First-principles data

## amorphous InGaZnO4 of low density (5.24 g/cm³), O atom (bonded to 1 Ga and 3 Zn; 2.61 Å from the defect) at an O vacancy holding one H (charge -1; as H on metal; the missing O was bonded to 1 Ga and 2 Zn; nearest metals Zn at 1.6 Å, Ga at 1.7 Å, Zn at 2.1 Å, Zn at 2.8 Å and Zn at 3.7 Å)
HSE06 on r2SCAN geometries results
remark: such values missed their lab check; a learned potential made the glass; it may ionize in a larger cell; metals trap two of the electrons, and in HSE06 such forms are almost never as stable as charge +1
quadrupole coupling C_Q of ¹⁷O: 3.65 MHz